HSE12s predicts that AuSnSb [P3m1] (at 6 GPa) has a V/N of 23.0 A^3/atom.
PET-OMat-S+D3(BJ) (machine-learned potential) predicts that Al4PSb3 [P-4m2] has a V/N of 26.6 A^3/atom.
AM05 predicts that VFeCoSn [F-43m] has a V/N of 12.9 A^3/atom.
WC predicts that NaCa2PO [P4/mmm] has a V/N of 18.6 A^3/atom.
DFT-LDA gives CaZr2Pt2 [I4/mmm] a V/N of 22.0 A^3/atom.
optB88-vdW gives K2LiP [R3m] (remark: doubtful: it relaxed to a cell whose proportions differ from the given one's by over 8%) a V/N of 27.4 A^3/atom.
vdW-DF3-opt2 predicts that CaLaAl2Si2 [C2/m] has a V/N of 22.3 A^3/atom.
PET-OMat-S (machine-learned potential) gives Pd2AgAl [P4/mmm] a V/N of 15.5 A^3/atom.